Calculated properties

A Zn atom (bonded to 4 O; 3.70 Å from the defect) at an O vacancy (charge +2; the missing O was bonded to 4 Zn; nearest metals Zn at 2.0 Å, Zn at 2.2 Å, Zn at 2.6 Å, Zn at 2.9 Å and Zn at 3.3 Å) in amorphous gallium zinc oxide with an atomic Ga:Zn ratio of 1:5 was studied in DFT (r2SCAN) (remark: not checked against measurements; a learned potential made the glass; without the cell's charged background, about 0.2 eV higher per unit of positive charge; with the core hole its sign may differ), where its initial-state Zn 1s core-level binding energy shift relative to the Zn average in the defect-free film equals 0.93 eV and its defect-induced initial-state shift in the Zn 1s binding energy of the same atom equals 0.63 eV.

A Zn atom (bonded to 5 O; 2.59 Å from the defect) at interstitial H (charge -1; as a hydroxyl; nearest metals Zn at 2.3 Å, Zn at 2.5 Å, Zn at 2.5 Å, Zn at 2.6 Å and Zn at 2.9 Å) in In-Ga-Zn oxide (amorphous, 1:1:4 metal atomic ratio) was studied in DFT (r2SCAN) (remark: not checked against measurements; a learned potential made the glass; metals trap two of the electrons, and in HSE06 such forms are almost never as stable as charge +1; includes a lasting rearrangement of the glass; without the cell's charged background, about 0.2 eV higher per unit of positive charge; with the core hole its sign may differ), where its initial-state Zn 1s core-level binding energy shift relative to the Zn average in the defect-free film equals 0.02 eV and its defect-induced initial-state shift in the Zn 1s binding energy of the same atom equals 0.22 eV.